Computed values

Compound; Theory; Residual C···I Mayer bond order in the product after cleavage of that bond; Mayer bond order between the newly bonded Ir and I atoms in the product
the gas-phase oxidative addition Ir(EtCp) + CH3CH2I → Ir(C2H5)(EtCp)I; ωB97X-D3(BJ); 0.00; 0.81